First-principles data

Crystal, Space group, System, Theory, Result
awaruite (FeNi3), -, (111) facet, DFT-r2SCAN, surface energy 2.26 J/m²
CdGaPS, R3m, -, r²SCAN+rVV10, bulk modulus 75 GPa